Simulation summary

PBE+D3 gives a sheet of Mg2Sb2Se5S (remark: doubtful) an electron affinity of 4.95 eV. PBEsol+D3(BJ) predicts that a 2D slab of SbPO4 (antimony phosphate) (P2_1/m) (1 ML) has an electron affinity of 2.13 eV. hybrid DFT (HSE06) gives the (11-20) facet of InGa2SbAs2 (P3m1) (film 4.3 angstroms in thickness) an electron affinity of 3.52 eV. DFT (r2SCAN) gives the (001) facet of baddeleyite-type titanium dioxide (P2_1/c) (film 7.5 angstroms in thickness) an electron affinity of 4.74 eV. Experiment gives TiO2 (phase not stated) an electron affinity of 4.2 eV (approximate, solar cell photoanode). AM05 predicts that the (110) facet of 3C-silicon carbide (10.8 Å slab, dangling bonds saturated with H) has an electron affinity of 3.29 eV. PBEsol+D3 predicts that the (010) facet of Ga2Te3 (gallium(III) telluride) (Cc) (film 6.4 angstroms in thickness) has an electron affinity of 4.47 eV. DFT-PBE gives the (100) facet of PbFCl-type BaFCl (film 10.9 angstroms in thickness) an electron affinity of 1.15 eV. DFT (LDA) predicts that a 2D slab of InSbSeTe2 (R3m) (3 ML) (remark: doubtful) has an electron affinity of 4.99 eV. HSE06@PBE predicts that the (100) surface of CdZn4SSe4 (Imm2) (4.1 Å film) has an electron affinity of 3.33 eV. DFT-PBE gives the (11-20) facet of MgIn2TiN4 (P-6m2) (film 7.0 angstroms in thickness) an electron affinity of 3.85 eV. DFT-PBE predicts that the (001) surface of rock-salt CaO (Fm-3m) (14.3 Å film) has an electron affinity of 1.11 eV. When CaO (Fm-3m) is measured, the electron affinity is 0.8 eV (approximate). DFT-PBEsol gives the (11-20) facet of In5P4Sb (R3m) (film 8.5 angstroms in thickness) an electron affinity of 3.94 eV. r2SCAN+D3(BJ) gives a 2D slab of stibnite antimony trisulfide (2 ML) an electron affinity of 4.06 eV. DFT (r2SCAN) predicts that the (11-20) facet of norsethite BaMgC2O6 (R-3m) (film 10.1 angstroms in thickness) has an electron affinity of 2.43 eV. HSE06@PBE gives the (010) facet of InGaS3 (Cm) (film 7.6 angstroms in thickness) an electron affinity of 4.37 eV. SCAN predicts that a 2D slab of PbHgTe2 (R3m) (2 ML) (remark: doubtful) has an electron affinity of 4.91 eV.